Neutral Pd on the W site in tetragonal Mg2WPd9 (P4/mmm) (48-atom simulation cell, with respect to the elemental phases) was studied in r²SCAN-L (remark: doubtful: it includes the strain energy of another functional's geometry), where its formation energy equals -0.10 eV.
A neutral missing Nb atom in orthorhombic LiNb2O4 (Pnnm) (28-atom simulation cell, with respect to the elemental phases) was studied in LDA (remark: doubtful: it includes the strain energy of another functional's geometry), where its formation energy equals 4.71 eV.
A neutral Se vacancy (site 2 of 4) in Pb6SSe4Te (P1) (36-atom cell, from the pure elements) was studied in r2SCAN, where its formation energy equals 2.54 eV.
Neutral Rh on the Zn site in cubic ScRhZn4 (F-43m) (24-atom simulation cell, with respect to the elemental phases) was studied in r²SCAN+SOC, where its formation energy equals 0.57 eV.
A neutral missing Cd atom (site 2 of 4) in orthorhombic Cd4HgSSe4 (Imm2) (30-atom simulation cell, with respect to the elemental phases) was studied in HSE06 (remark: doubtful: it includes the strain energy of another functional's geometry), where its formation energy equals 4.63 eV.
Neutral Mn on the Sn site in hexagonal Zr6MnSn2 (P-62m) (27-atom simulation cell, with respect to the elemental phases) was studied in HSE06 (remark: doubtful: it includes the strain energy of another functional's geometry), where its formation energy equals -0.85 eV.
A neutral missing Ba atom in monoclinic Ba2LaZrO6 (C2/m) (30-atom simulation cell, with respect to the elemental phases) was studied in BEEF-vdW (remark: doubtful: it includes the strain energy of another functional's geometry), where its formation energy equals 7.08 eV.
Neutral Al on the Ti site (site 3 of 5) in trigonal Ti5NbAl2C4 (P3m1) (48-atom simulation cell, with respect to the elemental phases) was studied in PBEsol, where its formation energy equals 1.81 eV.
Neutral In on the P site in tetragonal In4PAs2Sb (P-42m) (32-atom simulation cell, with respect to the elemental phases) was studied in PET-OMat-S (machine-learned potential), where its formation energy equals 1.53 eV.
Neutral Pd on the Sc site (next to 8 Pd and 6 Sc) in tetragonal Sc4IrPd3 (P4/mmm) (32-atom simulation cell, with respect to the elemental phases) was studied in r²SCAN+SOC (remark: doubtful: it includes the strain energy of another functional's geometry), where its formation energy equals 0.66 eV.
Neutral Pd on the Sc site in tetragonal ScPd2Ni (P4/mmm) (32-atom simulation cell, with respect to the elemental phases) was studied in PBEsol, where its formation energy equals 3.24 eV.
Within PBEsol, a neutral missing Sb atom (next to 10 Hf) in monoclinic Hf10PtSb5 (C2) (32-atom simulation cell, with respect to the elemental phases) is found to have a formation energy of 4.05 eV.
Within r2SCAN, a neutral missing vanadium atom in orthorhombic VCr3 (Cmcm) (32-atom simulation cell, V-rich chemical potentials) is found to have a formation energy of 4.06 eV.
Within r²SCAN+D3(BJ), a neutral missing Ti atom in tetragonal TiNb4C4 (I4/m) (36-atom simulation cell, with respect to the elemental phases) is found to have a formation energy of 4.06 eV.
Within PBEsol, a neutral missing Mn atom in tetragonal MnAu5Cu (P4/mmm) (28-atom simulation cell, with respect to the elemental phases) is found to have a formation energy of 0.41 eV.
Within SOGGA, neutral Zr on the Co site (site 1 of 4) in monoclinic Zr3Co8Ni (Cm) (36-atom simulation cell, with respect to the elemental phases) (remark: doubtful: it includes the strain energy of another functional's geometry) is found to have a formation energy of -0.01 eV.
Within HSE06, a neutral missing N atom (next to 1 Hf and 5 Zr) in monoclinic HfZr4MoN6 (Pm) (24-atom simulation cell, with respect to the elemental phases) (remark: doubtful: it includes the strain energy of another functional's geometry) is found to have a formation energy of 3.35 eV.
The neutral C interstitial in cubic MgRh2Al (Fm-3m) (32-atom simulation cell, with respect to the elemental phases) was studied in MACE-MPA-0 (machine-learned potential), where its formation energy equals 2.41 eV.
Within PBEsol, a neutral missing S atom (next to 3 Hf) in a sheet of Hf2TiS4Se2 (27-atom simulation cell, with respect to the elemental phases) (remark: doubtful) is found to have a formation energy of 2.82 eV.
A neutral N vacancy (site 3 of 7) in Ga6AlN7 (Cm) (28-atom cell, from the pure elements) was studied in SevenNet-l3i5 (machine-learned potential), where its formation energy equals 4.88 eV.
A neutral missing N atom (next to 3 Ge) in orthorhombic Zr2Ge3SiN8 (Imm2) (28-atom simulation cell, with respect to the elemental phases) was studied in PBEsol, where its formation energy equals 1.30 eV.
Within PBEsol, a neutral Ga vacancy (site 2 of 2) in InGaSb2 (C222) (36-atom cell, from the pure elements) is found to have a formation energy of 0.62 eV.
Neutral Ca on the Zn site (8-fold site) in trigonal Ca2Au3Zn6 (P31m) (33-atom simulation cell, with respect to the elemental phases) was studied in PBEsol (remark: doubtful), where its formation energy equals 0.68 eV.
A neutral N interstitial in Cu8In3Sn (Cm) (36-atom cell, from the pure elements) was studied in BEEF-vdW (remark: doubtful: it includes the strain energy of another functional's geometry), where its formation energy equals 2.99 eV.
Within PBEsol, neutral Ge on the Co site (site 3 of 5) in tetragonal FeCo14Ge (P4/mmm) (32-atom simulation cell, with respect to the elemental phases) is found to have a formation energy of -0.58 eV.
Neutral vanadium on the Pd site (next to 8 Pd, 3 Pt and 1 V) in orthorhombic VPt2Pd6 (Fmmm) (27-atom simulation cell, with respect to the elemental phases) was studied in PET-OMat-S (machine-learned potential), where its formation energy equals -0.89 eV.
Within BEEF-vdW, a neutral native Au interstitial in monoclinic Sr3Au4Al2 (C2/m) (27-atom simulation cell, with respect to the elemental phases) (remark: doubtful: it includes the strain energy of another functional's geometry) is found to have a formation energy of 0.62 eV.
Within LDA, a neutral As vacancy (next to 4 Ga) in Ga5Al3N6As2 (P3m1) (48-atom cell, from the pure elements) (remark: doubtful: it includes the strain energy of another functional's geometry) is found to have a formation energy of -1.82 eV.
A neutral missing In atom (site 2 of 2) in monoclinic Sc2In3GaN6 (C2/m) (36-atom simulation cell, with respect to the elemental phases) was studied in MACE-MPA-0 (machine-learned potential), where its formation energy equals 1.33 eV.
Within rMS-RPBEl, neutral Pt on the Nb site in trigonal HfNbPtS6 (P3m1) (36-atom simulation cell, with respect to the elemental phases) (remark: doubtful: it includes the strain energy of another functional's geometry) is found to have a formation energy of 2.61 eV.
Within r2SCAN, a neutral missing Y atom in cubic Y6In2CO (Fm-3m) (30-atom simulation cell, with respect to the elemental phases) is found to have a formation energy of 2.08 eV.
A neutral missing Te atom (4-fold site) in a sheet of TaMnTe2 (32-atom simulation cell, with respect to the elemental phases) was studied in MACE-MPA-0 (machine-learned potential), where its formation energy equals 2.27 eV.